Calculated properties

HSE06 on r²SCAN geometries predicts that a Ga atom (bonded to 4 O at 1.83 to 1.87 Å) in amorphous Ga2O3 (defect-free, quenched sample 3) (remark: such values missed their lab check; a learned potential made the glass; the sign means little, as η is near 1) has a ⁷¹Ga quadrupole coupling C_Q (eQV_zz/h) of -12.8 MHz.
r2SCAN predicts that a Ga atom (bonded to 4 O at 1.85 to 1.89 Å) (the lower in coupling of 2 such) in amorphous phase of InGaZnO4 (3 K/ps quench) (melt-quench model no. 5, without defects) (remark: such values missed their lab check; a learned potential made the glass) has a ⁷¹Ga quadrupole coupling C_Q (eQV_zz/h) of -9.9 MHz and a quadrupolar asymmetry of 0.63.
LAK on r²SCAN geometries gives a Ga atom (bonded to 4 O at 1.84 to 1.90 Å) in amorphous In-Ga-Zn-O (In:Ga:Zn = 1:3:6) (melt-quench model no. 2, without defects) (remark: such values missed their lab check; a learned potential made the glass) a ⁷¹Ga quadrupole coupling C_Q (eQV_zz/h) of 13.7 MHz.
r2SCAN gives a Ga atom (bonded to 4 O; 3.87 Å from the defect) at an O vacancy (charge 0; the missing O was bonded to 1 In, 1 Ga and 1 Zn; nearest metals Zn at 1.7 Å, In at 2.0 Å, Ga at 2.6 Å, Zn at 3.2 Å and Ga at 3.6 Å) in amorphous In-Ga-Zn oxide (In:Ga:Zn = 1:3:2) (remark: such values missed their lab check; a learned potential made the glass; the sign means little, as η is near 1) a ⁷¹Ga quadrupole coupling C_Q (eQV_zz/h) of -8.9 MHz and a quadrupolar asymmetry of 0.99.
HSE06 on r²SCAN geometries predicts that a Ga atom (bonded to 4 O at 1.84 to 1.89 Å) in amorphous In-Ga-Zn-O (In:Ga:Zn = 1:2:1) (melt-quench model no. 4, without defects) (remark: such values missed their lab check; a learned potential made the glass) has a ⁷¹Ga quadrupole coupling C_Q (eQV_zz/h) of -17.4 MHz.
r²SCAN with semicore states gives a Ga atom (bonded to 5 O at 1.85 to 2.02 Å) in amorphous In-Ga-Zn-O (In:Ga:Zn = 2:3:1) (melt-quench model no. 2, without defects) (remark: such values missed their lab check; a learned potential made the glass; the sign means little, as η is near 1) a ⁷¹Ga quadrupole coupling C_Q (eQV_zz/h) of -19.5 MHz.
LAK on r²SCAN geometries predicts that a Ga atom (bonded to 6 O; 3.62 Å from the defect) at interstitial H (charge +1; as a hydroxyl; nearest metals In at 2.5 Å, In at 2.7 Å, In at 2.7 Å, In at 2.7 Å and Zn at 2.7 Å) in amorphous In-Ga-Zn oxide (In:Ga:Zn = 2:2:1) (remark: such values missed their lab check; a learned potential made the glass; includes a lasting rearrangement of the glass) has a ⁷¹Ga quadrupole coupling C_Q (eQV_zz/h) of -9.4 MHz.
HSE06 on r²SCAN geometries predicts that a Ga atom (neighbours O at 1.81, 1.84, 1.87 and 1.87 Å; nearest metal Ga at 3.10 Å; 3.6 Å from the defect) at an O vacancy (charge +2; the missing O was bonded to 1 In and 2 Ga; nearest metals Ga at 1.8 Å, Ga at 2.2 Å, In at 2.7 Å, Ga at 3.5 Å and Ga at 3.5 Å) in amorphous In-Ga-O with In:Ga = 1:2 (remark: such values missed their lab check; a learned potential made the glass; includes a lasting rearrangement of the glass) has a ⁷¹Ga quadrupole coupling C_Q (eQV_zz/h) of -11.5 MHz and a quadrupolar asymmetry of 0.42.